Calculations on a C-for-Si substitution adjacent to a Ti-for-Si substitution in β-Si3N4 in P63/m, no. 176 (charge -1, spin 1/2, about Cs symmetry, nucleus: Si with 4 N at 1.71 to 1.73 Å, 3.15 Å from the atom with the most spin) with DD-PBE0 on HSE06 geometries (remark: the isotropic part lacks core polarization) yield an A_iso(²⁹Si) of -7.61 MHz and an anisotropic HF interaction constant b for ²⁹Si (defined by A∥ = a + 2b) of -0.76 MHz.

Calculations on S_O near the amorphous HfO2/MoS2 monolayer heterointerface (1.4 Å into the amorphous HfO2 from interface 2, at a site bonded to 3 Hf, Fermi level at the VBM of monolayer MoS2, against orthorhombic S8 and O2 molecules) with HSE06+D3(BJ) (remark: one site in one model; includes a wider rearrangement of the stack; not converged with the cell's size; an unsure charge correction; not checked against measurements) yield a formation energy of the defect with charge q = +6 of -3.23 eV and a formation energy of the defect with charge q = +5 of -2.79 eV.

With DD-PBE0, we obtain for an O vacancy capturing one H in amorphous In-Si-O (In:Si = 14:1) (Fermi energy set to the CBM, with respect to ½O2 and ½H2) (remark: a learned potential made the glass; not checked against measurements; some of its traps are shallow in r2SCAN, and may ionise in a larger cell; at some sites another trap is over 1 eV lower) a σ of the defect formation energy E^f over all sampled sites for q = -1 of 1.07 eV.

With r2SCAN ΔSCF on r2SCAN+rVV10 geometries, we obtain for a surface Hf atom (bonded to 6 O; 0.8 Å below the adsorbate-free surface's top heavy atom) beside intact adsorbed iPrOH on clean monoclinic HfO2(001) slab (adsorbate coverage of 0.95 per nm²) (remark: its lab check passed, but had no case like this; the surface is metastable, as it has a lower form; its calibration, in a metal, may not carry over; at best metastable, as a reacted form is lower; a bond of the surface opens; less sure for a transition metal in a compound) an E_B(Hf 4f7/2) (adsorbate-free surface E_vac = 0, calibrated to one experimental line) of 21.93 eV.